Simulation summary

formula  system  theory  remark  result
gaseous FeCp(CO)  name: carbonyl(cyclopentadienyl)iron  G0W0@ωB97X-D3(BJ)//ωB97X-D3(BJ)  not checked against measurements  binding energy of the occupied level numbered 19 from the HOMO, degenerate sets counted once 15.5 eV; binding energy of the occupied level numbered 20 from the HOMO, degenerate sets counted once 17.5 eV; binding energy of the occupied level numbered 21 from the HOMO, degenerate sets counted once 17.9 eV; binding energy of the occupied level numbered 22 from the HOMO, degenerate sets counted once 18.7 eV; binding energy of the occupied level numbered 23 from the HOMO, degenerate sets counted once 22.4 eV; binding energy of the occupied level numbered 24 from the HOMO, degenerate sets counted once 26.8 eV
gaseous Rh(MeCp)(CO)  name: carbonyl(methylcyclopentadienyl)rhodium  G0W0@ωB97X-D3(BJ)//ωB97X-D3(BJ)  not checked against measurements; a ground state's spin is unsure  binding energy of the occupied level numbered 19 from the HOMO, degenerate sets counted once 22.8 eV; binding energy of the occupied level numbered 20 from the HOMO, degenerate sets counted once 24.1 eV; binding energy of the occupied level numbered 21 from the HOMO, degenerate sets counted once 27.1 eV; binding energy of the occupied level numbered 22 from the HOMO, degenerate sets counted once 33.7 eV
gaseous WCl5(OH2)  name: aquapentachlorotungsten  G0W0@ωB97X-D3(BJ)//ωB97X-D3(BJ)  not checked against measurements  binding energy of the occupied level numbered 19 from the HOMO, degenerate sets counted once 24.5 eV; binding energy of the occupied level numbered 20 from the HOMO, degenerate sets counted once 25.0 eV; binding energy of the occupied level numbered 21 from the HOMO, degenerate sets counted once 25.6 eV; binding energy of the occupied level numbered 22 from the HOMO, degenerate sets counted once 34.8 eV
gaseous Y(NH2)(NEtMe)2  name: amidobis(ethylmethylamido)yttrium  G0W0@ωB97X-D3(BJ)//ωB97X-D3(BJ)  not checked against measurements  binding energy of the occupied level numbered 19 from the HOMO, degenerate sets counted once 24.5 eV; binding energy of the occupied level numbered 20 from the HOMO, degenerate sets counted once 26.5 eV; binding energy of the occupied level numbered 21 from the HOMO, degenerate sets counted once 31.2 eV
gaseous TaCl3(NMe2)  name: trichloro(dimethylamido)tantalum  G0W0@ωB97X-D3(BJ)//ωB97X-D3(BJ)  not checked against measurements  binding energy of the occupied level numbered 19 from the HOMO, degenerate sets counted once 23.8 eV; binding energy of the occupied level numbered 20 from the HOMO, degenerate sets counted once 24.4 eV; binding energy of the occupied level numbered 21 from the HOMO, degenerate sets counted once 28.2 eV
gaseous NbPhF4  name: tetrafluoro(phenyl)niobium  G0W0@ωB97X-D3(BJ)//ωB97X-D3(BJ)  not checked against measurements  binding energy of the occupied level numbered 19 from the HOMO, degenerate sets counted once 17.7 eV; binding energy of the occupied level numbered 20 from the HOMO, degenerate sets counted once 20.0 eV; binding energy of the occupied level numbered 21 from the HOMO, degenerate sets counted once 24.0 eV; binding energy of the occupied level numbered 22 from the HOMO, degenerate sets counted once 26.8 eV; binding energy of the occupied level numbered 23 from the HOMO, degenerate sets counted once 35.4 eV; binding energy of the occupied level numbered 24 from the HOMO, degenerate sets counted once 36.4 eV
gaseous Nb(NtBu)(OH)2  name: (tert-butylimido)dihydroxoniobium  G0W0@ωB97X-D3(BJ)//ωB97X-D3(BJ)  not checked against measurements  binding energy of the occupied level numbered 19 from the HOMO, degenerate sets counted once 29.9 eV
gaseous GaMe(NiPr2)  name: (diisopropylamido)(methyl)gallium  G0W0@ωB97X-D3(BJ)//ωB97X-D3(BJ)  not checked against measurements  binding energy of the occupied level numbered 19 from the HOMO, degenerate sets counted once 22.3 eV; binding energy of the occupied level numbered 20 from the HOMO, degenerate sets counted once 22.8 eV; binding energy of the occupied level numbered 21 from the HOMO, degenerate sets counted once 24.9 eV; binding energy of the occupied level numbered 22 from the HOMO, degenerate sets counted once 24.9 eV; binding energy of the occupied level numbered 23 from the HOMO, degenerate sets counted once 25.3 eV; binding energy of the occupied level numbered 24 from the HOMO, degenerate sets counted once 25.4 eV
gaseous dmamp  name: 1-dimethylamino-2-methyl-2-propoxyl radical  G0W0@ωB97X-D3(BJ)//ωB97X-D3(BJ)  not checked against measurements  binding energy of the occupied level numbered 19 from the HOMO, degenerate sets counted once 16.3 eV; binding energy of the occupied level numbered 20 from the HOMO, degenerate sets counted once 16.5 eV; binding energy of the occupied level numbered 21 from the HOMO, degenerate sets counted once 18.0 eV; binding energy of the occupied level numbered 22 from the HOMO, degenerate sets counted once 19.9 eV; binding energy of the occupied level numbered 23 from the HOMO, degenerate sets counted once 22.6 eV; binding energy of the occupied level numbered 24 from the HOMO, degenerate sets counted once 23.1 eV
gaseous TaCl5(NMe3)  name: pentachloro(trimethylamine)tantalum  G0W0@ωB97X-D3(BJ)//ωB97X-D3(BJ)  not checked against measurements  binding energy of the occupied level numbered 19 from the HOMO, degenerate sets counted once 24.4 eV; binding energy of the occupied level numbered 20 from the HOMO, degenerate sets counted once 25.1 eV; binding energy of the occupied level numbered 21 from the HOMO, degenerate sets counted once 29.9 eV
gaseous Ru(dmbd)(CO)2  name: dicarbonyl(2,3-dimethylbutadiene)ruthenium  G0W0@ωB97X-D3(BJ)//ωB97X-D3(BJ)  not checked against measurements  binding energy of the occupied level numbered 19 from the HOMO, degenerate sets counted once 21.7 eV; binding energy of the occupied level numbered 20 from the HOMO, degenerate sets counted once 22.9 eV; binding energy of the occupied level numbered 21 from the HOMO, degenerate sets counted once 24.0 eV; binding energy of the occupied level numbered 22 from the HOMO, degenerate sets counted once 26.2 eV; binding energy of the occupied level numbered 23 from the HOMO, degenerate sets counted once 34.0 eV
gaseous CCl3O  name: trichloromethoxy radical  G0W0@ωB97X-D3(BJ)//ωB97X-D3(BJ)  not checked against measurements  binding energy of the occupied level numbered 19 from the HOMO, degenerate sets counted once 26.2 eV; binding energy of the occupied level numbered 20 from the HOMO, degenerate sets counted once 28.0 eV; binding energy of the occupied level numbered 21 from the HOMO, degenerate sets counted once 33.2 eV; binding energy of the occupied level numbered 22 from the HOMO, degenerate sets counted once 34.5 eV
gaseous Mo(iPrCp)H2  name: dihydrido(isopropylcyclopentadienyl)molybdenum  G0W0@ωB97X-D3(BJ)//ωB97X-D3(BJ)  not checked against measurements  binding energy of the occupied level numbered 19 from the HOMO, degenerate sets counted once 14.5 eV; binding energy of the occupied level numbered 20 from the HOMO, degenerate sets counted once 15.1 eV; binding energy of the occupied level numbered 21 from the HOMO, degenerate sets counted once 15.7 eV; binding energy of the occupied level numbered 22 from the HOMO, degenerate sets counted once 17.3 eV; binding energy of the occupied level numbered 23 from the HOMO, degenerate sets counted once 18.2 eV; binding energy of the occupied level numbered 24 from the HOMO, degenerate sets counted once 18.5 eV
gaseous Ti(NH2)(NMe2)2  name: amidobis(dimethylamido)titanium  G0W0@ωB97X-D3(BJ)//ωB97X-D3(BJ)  not checked against measurements  binding energy of the occupied level numbered 19 from the HOMO, degenerate sets counted once 26.9 eV
gaseous RuMeF3  name: trifluoro(methyl)ruthenium  G0W0@ωB97X-D3(BJ)//ωB97X-D3(BJ)  not checked against measurements; a ground state's spin is unsure  binding energy of the occupied level numbered 19 from the HOMO, degenerate sets counted once 16.8 eV; binding energy of the occupied level numbered 20 from the HOMO, degenerate sets counted once 16.8 eV; binding energy of the occupied level numbered 21 from the HOMO, degenerate sets counted once 17.2 eV; binding energy of the occupied level numbered 22 from the HOMO, degenerate sets counted once 23.5 eV; binding energy of the occupied level numbered 23 from the HOMO, degenerate sets counted once 35.4 eV; binding energy of the occupied level numbered 24 from the HOMO, degenerate sets counted once 36.2 eV
gaseous Ru(CO)4(thf)  name: tetracarbonyl(tetrahydrofuran)ruthenium  G0W0@ωB97X-D3(BJ)//ωB97X-D3(BJ)  not checked against measurements  binding energy of the occupied level numbered 19 from the HOMO, degenerate sets counted once 24.8 eV; binding energy of the occupied level numbered 20 from the HOMO, degenerate sets counted once 25.9 eV; binding energy of the occupied level numbered 21 from the HOMO, degenerate sets counted once 32.9 eV; binding energy of the occupied level numbered 22 from the HOMO, degenerate sets counted once 34.1 eV